Crystal & Symmetry & Theory & Result \\
\hline
Ti4MoTe4 & I4/m & r²SCAN & minimum Ti–Ti interatomic distance 2.79 Å; NN Ti–Mo separation 2.83 Å; NN Ti–Te separation 2.85 Å \\
Fe2Pt & Fd-3m & r²SCAN & bare Drude plasma energy 5.50 eV; fraction of incident sunlight absorbed by an opaque specimen 41 %; light transmittance τ$_{v}$ of a 10 nm layer 19 %; mean interband ε″ (800–2500 nm) 24 \\
ScCo$_{3}$As$_{2}$ & C2/m, No. 12 & r²SCAN & V/N 13.5 Å³/atom \\
Pt$_{2}$GaAl$_{3}$ & Pmc2$_{1}$, No. 26 & r²SCAN & hyperbolic spectral bandwidth Δ(ħω) 0.00 eV; mean interband ε″ (800–2500 nm) 31 \\